Q: What does DFT (r2SCAN) give for a (10-10) slab of hafnium tantalum gallium carbide (HfTaGaC) (space group P-3m1, #164) (13.7 Å thick layer)?
A: The mean distance to the nearest neighbour is 2.334 Å, the distance between the film's outermost nuclei is 12.67 Å and the shortest distance between two atoms is 2.129 Å.

Q: What does hybrid DFT (HSE06) give for a sodium dopant on a lithium site in rubidium lithium cadmium fluoride (Rb2LiCdF6) (space group Fm-3m, #225) (1-in-4 replacement)?
A: The substitution energy is 0.34 eV.

Task: estimate the DFT (r2SCAN) result for a neutral phosphorus antisite on the gallium site (site 1 of 2) in ordered In0.25Ga0.5Al0.25P (space group Amm2, #38) (32-atom host supercell, chemical potentials taken from the elemental phases).
Answer: formation energy 2.92 eV

Task: estimate the DFT (r2SCAN) result for VW3CN3 (space group P3m1, #156).
Answer: volume 9.9 Å³ per atom

Q: What does hybrid DFT (HSE06) give for the (10-10) surface of Sc4RhPt2Zn (space group R-3m) (6.6 Å film)?
A: The computed band gap is 0.00 eV.

Q: What does DFT (r2SCAN) give for a (0001) film of Mg4PdZn2 (about 7 Å thick (on the ordered crystal's own axes), with Li for the outermost Mg)?
A: The density of states within about 0.2 eV of the Fermi level is 0.455 states/eV per atom.

Task: estimate the LAK result for Co4AlSi3Ge4 (space group I-42m) (remark: doubtful: it includes the strain energy of another functional's geometry).
Answer: formation energy 0.01 eV per atom

Q: What does DFT (PBEsol) give for a carbon dopant on a boron site in dysprosium ruthenium boride (DyRu3B2) (space group P6/mmm, #191) (1-in-12 replacement)?
A: The density of states within about 0.4 eV of the Fermi level is 1.315 states/eV per atom, the spin polarisation near the Fermi level is -52.99 %, the net spin moment of the cell is 30.11 μB and the largest spin moment on one atom is 4.820 μB.

Q: What does rMS-RPBEl give for HfCuSiAs(100) (space group P4/nmm, #129) (7.2 Å thick layer)?
A: The work function is 4.45 eV.

Task: estimate the DFT (PBEsol) result for intermetallic MnFe2Ni3(101) (space group P4/mmm, #123) (7.2 Å thick layer) (remark: doubtful).
Answer: surface energy 2.81 J/m²

Q: What does hybrid DFT (HSE06) give for a neutral tellurium vacancy (site 2 of 2) in Fr3TeSe (space group P3, #143) (cell size N_atoms = 30) (remark: doubtful: a hybrid seldom loses a moment, so this one has probably kept a false state from its start)?
A: The computed widest gap near the Fermi level is 1.469 eV, the net spin moment of the cell is 0.000 μB and the largest spin moment on one atom is 0.000 μB.

Task: estimate the DFT (r2SCAN) result for Al3GaSe3S2 (space group Cm, #8).
Answer: volume 20.1 Å³ per atom

Q: What does r2SCAN+D3(BJ) give for Hf2TeSH2Br2 (space group Pm, #6)?
A: The computed band gap is 1.81 eV.

Task: estimate the SCAN result for a sheet of Ge2SSe (space group Pmc21) (3 layers) (remark: doubtful).
Answer: electron affinity 3.81 eV

Q: What does DFT (PBEsol) give for intermetallic ZrTi2V6Mn3 (space group Immm, #71)?
A: The bulk modulus is 187 GPa.

Q: What does DFT (PBEsol) give for lanthanum bismuth selenide (La3Bi2Se) (space group P-3m1, #164)?
A: The lattice constant a is 4.521 Å, the lattice constant c is 11.01 Å, the density is 7.786 g/cm³, the mean distance to the nearest neighbour is 3.166 Å and the shortest distance between two atoms is 3.088 Å.